Calculated properties

O7P4 [P2_1/c] / DFT-HSE06 / calculated least direct gap 5.28 eV / calculated band gap with spin-orbit coupling 5.15 eV
La3ScS6 [P21/m] / DFT-HSE06 / calculated least direct gap 1.87 eV / calculated band gap with spin-orbit coupling 1.87 eV
C10H13NOS [P-1] / DFT-HSE06 / calculated least direct gap 4.02 eV / calculated band gap with spin-orbit coupling 3.94 eV
Ga2TiO5 [Cmcm] / GW (G0W0 from r2SCAN) / calculated least direct gap 5.32 eV / quasiparticle weight at valence top 0.76 / quasiparticle weight at conduction bottom 0.75 / calculated band gap with spin-orbit coupling 5.21 eV / calculated least direct gap with spin-orbit coupling 5.32 eV
F6Na2U [P-3] / DFT-HSE06 / calculated least direct gap 3.71 eV
Gd2S5Sn [Pbam] / DFT-HSE06 / calculated least direct gap 0.92 eV / calculated band gap with spin-orbit coupling 0.86 eV
BiO6SbSr [P-31c] / GW (G0W0 from r2SCAN) / calculated least direct gap 4.07 eV / quasiparticle weight at valence top 0.74 / quasiparticle weight at conduction bottom 0.80 / calculated band gap with spin-orbit coupling 3.95 eV / calculated least direct gap with spin-orbit coupling 4.09 eV
Al3BC [P63/mmc] / GW (G0W0 from r2SCAN) / calculated least direct gap 2.37 eV / quasiparticle weight at valence top 0.78 / quasiparticle weight at conduction bottom 0.80
Cs3F7Ru [P4/mbm] / DFT-HSE06 / calculated least direct gap 2.47 eV
α-HC(NH2)2SnI3 [Amm2] / DFT-HSE06 / calculated least direct gap 1.06 eV / calculated band gap with spin-orbit coupling 0.75 eV / calculated least direct gap with spin-orbit coupling 0.75 eV
O4Pt3Tl [Fm-3m] / DFT-HSE06 / calculated least direct gap 2.39 eV / calculated band gap with spin-orbit coupling 1.40 eV / calculated least direct gap with spin-orbit coupling 1.40 eV
C16H22F4I2N2 [P-1] / DFT-HSE06 / calculated least direct gap 4.77 eV / calculated band gap with spin-orbit coupling 4.69 eV / calculated least direct gap with spin-orbit coupling 4.73 eV
H2S2Sr [P-3m1] / DFT-HSE06 / calculated least direct gap 4.83 eV / calculated band gap with spin-orbit coupling 4.53 eV
As3Ge2Mg2P [C2] / DFT-HSE06 / calculated least direct gap 1.78 eV / calculated band gap with spin-orbit coupling 1.74 eV
K2GeF4 [Cmcm] / DFT-HSE06 / calculated least direct gap 3.52 eV / calculated band gap with spin-orbit coupling 3.36 eV
Ba6CmO8 [Fm-3m] / DFT-HSE06 / calculated least direct gap 1.55 eV / calculated band gap with spin-orbit coupling 1.47 eV
C16H17NO6 [P-1] / DFT-HSE06 / calculated least direct gap 3.01 eV / calculated band gap with spin-orbit coupling 2.97 eV
B5CdEuO10 [P2_1/c] / DFT-HSE06 / calculated least direct gap 2.81 eV
C20H14N2 [P-1] / DFT-HSE06 / calculated least direct gap 3.72 eV / calculated band gap with spin-orbit coupling 3.71 eV
KLi2RbS2 [P4mm] / DFT-HSE06 / calculated least direct gap 3.97 eV / calculated band gap with spin-orbit coupling 3.88 eV
AlBa2F11V2 [P3_2] / DFT-HSE06 / calculated least direct gap 3.91 eV
MnNd4OSe6 [P6_3mc] / DFT-HSE06 (remark: 4f levels left out) / calculated least direct gap 2.82 eV
C4H10N8O6 [P-1] / DFT-HSE06 / calculated least direct gap 2.91 eV / calculated band gap with spin-orbit coupling 2.91 eV
KPdUSe3 [Cmcm] / r2SCAN+rVV10 / calculated least direct gap 0.47 eV / calculated band gap with spin-orbit coupling 0.29 eV
MgMnS4Sc [C2/c] / DFT-HSE06 / calculated least direct gap 1.32 eV
C24H32N2NiO10 [P-1] / DFT-HSE06 / calculated least direct gap 3.58 eV
PrNdNb2O8 [I-4] / DFT-HSE06 (remark: 4f levels left out) / calculated least direct gap 5.73 eV
CsTe2Y [R-3m] / DFT-HSE06 / calculated least direct gap 2.75 eV / calculated band gap with spin-orbit coupling 1.63 eV / calculated least direct gap with spin-orbit coupling 2.43 eV
C14H8N4S6 [P-1] / DFT-HSE06 / calculated least direct gap 1.28 eV / calculated band gap with spin-orbit coupling 1.26 eV
Nb2O4Sr [Pbcm] / DFT-HSE06 / calculated least direct gap 2.22 eV / calculated band gap with spin-orbit coupling 1.89 eV
BiCrHfO6 [P42nm] / DFT-HSE06 / calculated least direct gap 2.48 eV / calculated band gap with spin-orbit coupling 2.50 eV
BiNa5O14P4 [P-1] / DFT-HSE06 / calculated least direct gap 6.04 eV / calculated band gap with spin-orbit coupling 5.13 eV / calculated least direct gap with spin-orbit coupling 5.13 eV